{"compound": "ordered Sn0.5Ge0.25Si0.25O2", "space_group": "P2/m, #10", "system": "(001) plane strained biaxially by +2.25%, remaining dimensions unchanged", "method": "PBE", "mean NN distance [angstrom]": 1.930, "distance from silicon to the closest atom in its first coordination shell [angstrom]": 1.789, "longest Si–X distance (X = first-shell neighbor) [angstrom]": 1.936}
{"compound": "NbTaO5", "space_group": "P2/m, #10", "system": "(100) plane strained biaxially by +1%, remaining dimensions unchanged", "method": "r2SCAN", "mean NN distance [angstrom]": 1.962, "distance from oxygen to the closest atom in its first coordination shell [angstrom]": 1.923, "longest O–X distance (X = first-shell neighbor) [angstrom]": 2.098}
{"compound": "zirconium orthosilicate (ZrSiO4)", "space_group": "P21/c, #14", "system": "in the unit cell of GeSiO4", "method": "PBEsol", "mean NN distance [angstrom]": 1.714, "mean bond length between the Zr site and its 6 nearest neighbours [angstrom]": 2.030}
{"compound": "HfBa2O4", "space_group": "I4/mmm, #139", "method": "PBEsol", "mean NN distance [angstrom]": 2.235, "lattice parameter c [angstrom]": 13.38}
{"compound": "zincblende indium(III) phosphide", "system": "(001) plane strained biaxially by +2.4%, remaining dimensions unchanged", "method": "PBEsol", "mean NN distance [angstrom]": 2.586, "distance from phosphorus to the closest atom in its first coordination shell [angstrom]": 2.586, "longest P–X distance (X = first-shell neighbor) [angstrom]": 2.586}
{"compound": "AlZr3N", "space_group": "Pm-3m, #221", "system": "in the unit cell of Ti3AlN", "method": "PBEsol", "mean NN distance [angstrom]": 2.215, "mean bond length between the Zr site and its 2 nearest neighbours [angstrom]": 2.046}
{"compound": "W5N6", "space_group": "P63/mcm, #193", "system": "in the unit cell of Ta5N6", "method": "PBE", "mean NN distance [angstrom]": 2.151, "mean bond length between the W site and its 6 nearest neighbours [angstrom]": 2.167}
{"compound": "ordered WS0.75Se1.25", "space_group": "Cm, #8", "system": "uniaxial strain ∥ [010]: +3%, transverse dimensions constant", "method": "PBE+D3(BJ)", "mean NN distance [angstrom]": 2.461, "distance from selenium to the closest atom in its first coordination shell [angstrom]": 2.523, "longest Se–X distance (X = first-shell neighbor) [angstrom]": 2.549}
{"compound": "Mn2YGe2C", "space_group": "P4/mmm, #123", "system": "in the unit cell of LaMn2Ge2C", "method": "PBE", "mean NN distance [angstrom]": 2.303, "mean bond length between the Y site and its 18 nearest neighbours [angstrom]": 3.215}
{"compound": "GeSi3", "space_group": "Pmc21", "system": "+4.5% shear strain between [001] and [100]", "method": "r2SCAN", "mean NN distance [angstrom]": 2.354, "distance from germanium to the closest atom in its first coordination shell [angstrom]": 2.380, "longest Ge–X distance (X = first-shell neighbor) [angstrom]": 2.412}
{"compound": "ZrSSe", "system": "atomically thin sheet, under an in-plane biaxial strain of +2%", "method": "PBEsol", "mean NN distance [angstrom]": 2.602, "height difference Δz between the highest and lowest atoms [angstrom]": 2.955, "distance from selenium to the closest atom in its first coordination shell [angstrom]": 2.696, "longest Se–X distance (X = first-shell neighbor) [angstrom]": 2.696}
{"compound": "In2GaAlO6", "space_group": "Cm", "system": "+4.5% shear strain between [001] and [010]", "method": "PBEsol", "mean NN distance [angstrom]": 1.915, "distance from gallium to the closest atom in its first coordination shell [angstrom]": 1.927, "longest Ga–X distance (X = first-shell neighbor) [angstrom]": 2.166}
{"compound": "InCsCl4", "space_group": "P42/nmc, #137", "system": "in the unit cell of CsScCl4", "method": "PBEsol", "mean NN distance [angstrom]": 2.561, "mean bond length between the In site and its 4 nearest neighbours [angstrom]": 2.363}
{"compound": "Nb2Ti4CN5", "space_group": "P-3m1, #164", "system": "in the unit cell of Hf4Nb2CN5", "method": "r2SCAN", "mean NN distance [angstrom]": 2.224, "mean bond length between the Ti site and its 6 nearest neighbours [angstrom]": 2.251}
{"compound": "Ni6PtFe", "space_group": "P4/mmm, #123", "system": "uniaxial strain ∥ [100]: +3%, transverse dimensions constant", "method": "PBEsol", "mean NN distance [angstrom]": 2.475, "distance from platinum to the closest atom in its first coordination shell [angstrom]": 2.549, "longest Pt–X distance (X = first-shell neighbor) [angstrom]": 2.590}
{"compound": "Sn2AuCu3Ag2", "space_group": "Pm, #6", "system": "(001) plane strained biaxially by +1%, remaining dimensions unchanged", "method": "LDA", "mean NN distance [angstrom]": 2.731, "distance from copper to the closest atom in its first coordination shell [angstrom]": 2.678, "longest Cu–X distance (X = first-shell neighbor) [angstrom]": 3.001}
{"compound": "Al2PBi", "space_group": "R-3m, #166", "system": "(0001) plane strained biaxially by +2.4%, remaining dimensions unchanged", "method": "PBEsol", "mean NN distance [angstrom]": 2.685, "distance from bismuth to the closest atom in its first coordination shell [angstrom]": 3.045, "longest Bi–X distance (X = first-shell neighbor) [angstrom]": 3.045}
{"compound": "ordered PbZr0.5Ti0.5O3", "space_group": "I4mm, #107", "system": "uniaxial strain ∥ [100]: +2%, transverse dimensions constant", "method": "PBE", "mean NN distance [angstrom]": 2.056, "distance from titanium to the closest atom in its first coordination shell [angstrom]": 1.790, "longest Ti–X distance (X = first-shell neighbor) [angstrom]": 2.008}
{"compound": "RuCo2NiSi8", "space_group": "Cm", "system": "+6.75% shear strain between [001] and [010]", "method": "r2SCAN", "mean NN distance [angstrom]": 2.299, "distance from ruthenium to the closest atom in its first coordination shell [angstrom]": 2.390, "longest Ru–X distance (X = first-shell neighbor) [angstrom]": 2.441}
{"compound": "WNbTe4", "space_group": "P-6m2, #187", "system": "uniaxial strain ∥ [11-20]: -3%, transverse dimensions constant", "method": "rev-vdW-DF2", "mean NN distance [angstrom]": 2.756, "distance from niobium to the closest atom in its first coordination shell [angstrom]": 2.781, "longest Nb–X distance (X = first-shell neighbor) [angstrom]": 2.794}
{"compound": "GaHgSSe", "system": "atomically thin sheet, under an in-plane biaxial strain of +1%", "method": "PBE", "mean NN distance [angstrom]": 2.531, "height difference Δz between the highest and lowest atoms [angstrom]": 5.608, "distance from selenium to the closest atom in its first coordination shell [angstrom]": 2.861, "longest Se–X distance (X = first-shell neighbor) [angstrom]": 2.861}
{"compound": "ReVS3Se", "space_group": "P3m1, #156", "system": "in the unit cell of MoReS3Se", "method": "PBE+D3(BJ)", "mean NN distance [angstrom]": 2.389, "mean bond length between the V site and its 6 nearest neighbours [angstrom]": 2.410}
{"compound": "Ta3CN2", "space_group": "Amm2, #38", "system": "uniaxial strain ∥ [100]: +2.4%, transverse dimensions constant", "method": "PBEsol", "mean NN distance [angstrom]": 2.095, "distance from tantalum to the closest atom in its first coordination shell [angstrom]": 2.037, "longest Ta–X distance (X = first-shell neighbor) [angstrom]": 2.197}
{"compound": "stannic oxide (SnO2)", "space_group": "P42/nmc, #137", "method": "LDA", "remark": "doubtful", "mean NN distance [angstrom]": 2.026}
{"compound": "lithium ditungstate (Li2W2O7)", "space_group": "P-1, #2", "system": "(001) plane strained biaxially by +2%, remaining dimensions unchanged", "method": "r2SCAN", "mean NN distance [angstrom]": 1.843, "distance from oxygen to the closest atom in its first coordination shell [angstrom]": 1.743, "longest O–X distance (X = first-shell neighbor) [angstrom]": 2.188}
{"compound": "ordered Sn0.5Ge0.5Se0.75Te0.25", "space_group": "Pm, #6", "system": "sheared by +1.12% between the [010] and [001] axes", "method": "rev-vdW-DF2", "mean NN distance [angstrom]": 2.686, "distance from tellurium to the closest atom in its first coordination shell [angstrom]": 2.770, "longest Te–X distance (X = first-shell neighbor) [angstrom]": 2.957}
{"compound": "CdCuAsBr", "system": "atomically thin sheet, in the unit cell of CuZnAsBr", "method": "PBEsol", "mean NN distance [angstrom]": 2.482, "height difference Δz between the highest and lowest atoms [angstrom]": 4.220, "mean bond length between the Cd site and its 7 nearest neighbours [angstrom]": 2.825}
{"compound": "molybdenum(IV) selenide (MoSe2)", "system": "atomically thin sheet, under an in-plane biaxial strain of +0.5%", "method": "PBEsol", "mean NN distance [angstrom]": 2.519, "height difference Δz between the highest and lowest atoms [angstrom]": 3.317, "distance from selenium to the closest atom in its first coordination shell [angstrom]": 2.519, "longest Se–X distance (X = first-shell neighbor) [angstrom]": 2.519}
{"compound": "ordered Sn0.25Ge0.5Si0.25O2", "space_group": "C2/m, #12", "system": "uniaxial strain ∥ [001]: +1%, transverse dimensions constant", "method": "PBEsol", "mean NN distance [angstrom]": 1.850, "distance from oxygen to the closest atom in its first coordination shell [angstrom]": 1.778, "longest O–X distance (X = first-shell neighbor) [angstrom]": 2.044}
{"compound": "ordered CdS0.5Se0.5", "space_group": "P-4m2, #115", "system": "(001) plane strained biaxially by -3.6%, remaining dimensions unchanged", "method": "PBE", "mean NN distance [angstrom]": 2.536, "distance from cadmium to the closest atom in its first coordination shell [angstrom]": 2.514, "longest Cd–X distance (X = first-shell neighbor) [angstrom]": 2.601}
{"compound": "CsCl-type LiAu", "space_group": "Pm-3m", "system": "+2.4% shear strain between [001] and [110]", "method": "PBEsol", "mean NN distance [angstrom]": 2.617, "distance from gold to the closest atom in its first coordination shell [angstrom]": 2.617, "longest Au–X distance (X = first-shell neighbor) [angstrom]": 2.677}
{"compound": "WHfO4", "space_group": "I-4m2, #119", "system": "in the unit cell of HfTiO4", "method": "PBEsol", "mean NN distance [angstrom]": 1.977, "mean bond length between the W site and its 6 nearest neighbours [angstrom]": 1.992}